First-principles data

crystal & space group & system & functional & remark & result \\
\hline
HfSnPt2Se8 & P2/m & Cr substituting for Pt (site 2 of 2), 1 in 4 & rVV10 & - & substitution energy -0.35 eV \\
CaSn2Te3 & Immm & - & GGA-PBEsol & - & wavenumber of the lowest-lying optical phonon at the Brillouin zone centre (negative if imaginary) 45.58 cm⁻¹ \\
W2Mo & I4/mmm & (100) surface, 11.0 Å film & GGA-PBEsol & - & workfunction 4.17 eV \\
Zr$_4$TiZn(101) surface & P4/mmm & film 12.0 angstroms in thickness & WC & - & workfunction 2.91 eV \\
La$_3$Co$_3$Ni$_3$As$_5$P & P1 & middle dopant–dopant configuration & PET-OMat-S (machine-learned potential) & - & binding energy E$_b$ of the defect pair (negative for attraction) 0.134 eV \\
MgZnBi & - & neutral point defect $\mathrm{Mg_{Zn}}$ in a sheet, 24-site supercell, all Δμ = 0 relative to the elemental phases & HSE06 hybrid DFT & doubtful: it includes the strain energy of another functional's geometry & defect formation energy -0.08 eV \\
tetragonal YSi$_2$ & - & substitutional vanadium impurity at the yttrium site, site fraction 1/10 & SCAN+rVV10 & - & density of states N(E) averaged over approximately E$_F$ ± 0.4 eV 0.439 states/eV per atom; total spin magnetic moment of the cell 0.061 μB; highest spin magnetic moment among all atomic sites 0.040 μB \\
LaNi$_2$In(11$\bar{2}$0) surface & R$\bar{3}$m & film 8.8 angstroms in thickness & MS-PBEl & - & computed band gap E$_g$ 0.00 eV \\
Co$_3$Ni$_3$GeSi$_5$ & Pmm2 & - & r2SCAN meta-GGA & - & net spin moment 0.14 μB per atom \\
Pd$_9$CuZn$_2$ & P4/mmm & - & optB88-vdW & - & density of states N(E) averaged over approximately E$_F$ ± 0.4 eV 0.842 states/eV per atom \\
KFeCr2O8 & C2/m & - & r2SCAN meta-GGA & not the ground state & lattice parameter along the a axis 8.631 Å; unit-cell edge length b 5.486 Å; lattice constant c 7.670 Å \\
Y$_4$SnN$_2$S & P$\bar{6}$m2 & point defect $\mathrm{Te_{S}}$, site fraction 1/4 & DFT-LDA & - & density of states N(E) averaged over approximately E$_F$ ± 0.4 eV 0.338 states/eV per atom \\
Ga3Al5P4As4 & R3m & neutral As vacancy (next to 4 Al), 48-atom cell, from the pure elements & r2SCAN meta-GGA & - & defect formation energy 4.39 eV \\
tetragonal SiS$_2$ & - & point defect $\mathrm{Fe_{Si}}$, site fraction 1/8 & r2SCAN meta-GGA & - & total spin magnetic moment of the cell 4 μB; highest spin magnetic moment among all atomic sites 3.182 μB \\
Co$_7$Ni & Fm$\bar{3}$m & point defect $\mathrm{Ir_{Co}}$ (next to 12 Co), dopant: Ir, 14.3% & r2SCAN meta-GGA & - & density of states N(E) averaged over approximately E$_F$ ± 0.4 eV 0.857 states/eV per atom; spin polarization near E$_F$ -65.41 %; total spin magnetic moment of the cell 13.17 μB; highest spin magnetic moment among all atomic sites 2.029 μB \\
Heusler YCu$_2$In & - & - & r²SCAN+SOC & - & computed band gap E$_g$ 0.00 eV \\